hybrid DFT (HSE06) run on Ga₄P₃As (P222₁), tellurium on the arsenic site, site fraction 1/4 (remark: doubtful: it includes the strain energy of another functional's geometry) finished: ΔE_sub = 1.66 eV
DFT (r2SCAN) run on Mg₃HfTi₂N₆ (C2/m) finished: calculated smallest valence-to-conduction band gap at the same k-point = 1.658 eV
r2SCAN+rVV10 run on Ti₆Rh₇Al₁₆ (Fm3̄m), gold on the rhodium site (site 1 of 2), site fraction 1/7 finished: ΔE_sub = 1.02 eV
DFT (r2SCAN) run on Hf₂Se₃ (C2/c), (010) face, slab thickness = 16.7 Å finished: work function φ = 3.98 eV
r2SCAN+SOC run on Cu₂GeSTe₂ (Imm2), (100) face, slab thickness = 6.2 Å finished: conduction band minimum below the vacuum level = 4.94 eV
hybrid DFT (HSE06) run on V₃CrSe₈ (R3̄m) finished: calculated E_g = 0.00 eV
HISS run on uranium monosilicide (Pnma) finished: calculated E_g = 0.00 eV
rVV10 run on WMoS₃Te (R3m), neutral sulfur monovacancy (site 3 of 3), 24-atom simulation cell (remark: doubtful) finished: net spin magnetisation per cell = 0.122 μB, largest atomic spin magnetic moment = 0.030 μB
DFT (r2SCAN) run on ScPdCuNi₃ (R3m) finished: ΔE_f = -0.36 eV atom⁻¹
DFT (r2SCAN) run on TaMoN (P4/nmm), hafnium on the molybdenum site, site fraction 1/8 finished: unit-cell parameter a = 3.092 Å, unit cell dimension c = 7.849 Å, mean shortest interatomic distance from the doping site = 2.295 Å, volume change per atom = 1.420 %
hybrid DFT (HSE06) run on Mg₂Pt₄Pd₂B (I4/mmm), (101) face, slab thickness = 9.3 Å finished: work function φ = 4.97 eV
DFT (r2SCAN) run on Cd₃SnTe₄ (I4̄2m), neutral tin monovacancy, 32-atom cell, μ_i = μ_i(pure element) (remark: doubtful) finished: E_form = 0.05 eV
rVV10 run on SnZnSe₂ (P6₃mc) finished: hole effective mass m_h* harmonically averaged over directions = 0.366 m₀, shear modulus (VRH average) = 11.29 GPa, Young's modulus E in the Hill approximation = 29.82 GPa, C11 = 64.31 GPa, C12 = 24.27 GPa
MVS run on Ca2Ag (Pnma), (110) surface, 3.5 Å film (remark: doubtful) finished: near-Fermi-level density of states (DOS, window half-width ≈ 0.2 eV) = 0.755 states/eV per atom
r2SCAN+rVV10 run on InTaOBr₄ (C2), nanosheet, 2 monolayers finished: calculated smallest valence-to-conduction band gap at the same k-point = 1.511 eV
DFT (r2SCAN) run on CaLa₂RuO₆ (P2₁/c), neutral calcium on the ruthenium site, 40-atom simulation cell finished: net spin magnetisation per cell = 8 μB, largest atomic spin magnetic moment = 1.698 μB
DFT (LDA) run on HfPtAl (P6̄2m), silver on the platinum site (next to 3 Al and 6 Hf), site fraction 1/9 (remark: doubtful: it includes the strain energy of another functional's geometry) finished: ΔE_sub = 2.40 eV
DFT (r2SCAN) run on CaRhAl5 (P4/mmm), Pb substituting for Al (12-fold site), 1 in 20 finished: ΔE_sub = 0.04 eV
DFT-PBEsol run on Y4As3Te (P63/mmc), I substituting for Te, 1 in 6 finished: near-Fermi-level density of states (DOS, window half-width ≈ 0.4 eV) = 0.279 states/eV per atom
hybrid DFT (HSE06) run on Sc₃CAs (Cmcm), lanthanum on the scandium site (14-fold site), dopant: La, 16.7% finished: near-Fermi-level density of states (DOS, window half-width ≈ 0.4 eV) = 0.572 states/eV per atom
DFT (r2SCAN) run on scandium aluminate perovskite, cadmium on the scandium site, site fraction 1/8 finished: unit-cell parameter a = 5.239 Å, lattice parameter b = 7.230 Å, unit cell dimension c = 4.958 Å, ⟨d_NN⟩ (dopant site, 8-fold coordination) = 2.378 Å, volume change per atom = 1.152 %
DFT (LDA) run on tetragonal BaO2 (I4/mmm), Si substituting for O, 1 in 16 finished: net spin magnetisation per cell = 2 μB, largest atomic spin magnetic moment = 0.376 μB
DFT-PBEsol run on NbNi₂Sn (Fm3̄m), (110) face, slab thickness = 10.8 Å finished: work function φ = 4.62 eV
optPBE-vdW run on CaIr2Zn4 (I4/mmm) finished: near-Fermi-level density of states (DOS, window half-width ≈ 0.4 eV) = 0.547 states/eV per atom